DFT results

Q: What does HSE06 ΔSCF on r²SCAN+rVV10 geometries give for a Cl atom (in Cl3Hf; bonded to Hf, and to Ga of the surface) of the adsorbed product of the step O-H* + HfCl4 → O-HfCl3* + HCl on amorphous InGaZnO4 bearing 6.9 OH groups per square nanometer (surface concentration Γ = 0.86 nm⁻²) (remark: its lab check passed, but had no case like this; one small patch, and a learned potential made the glass; the surface is metastable, as it has a lower form; the product may have lower forms)?
A: The chlorine 2p3/2 ionisation energy referred to the adsorbate-free surface's vacuum level after calibration against a single measured line is 204.04 eV.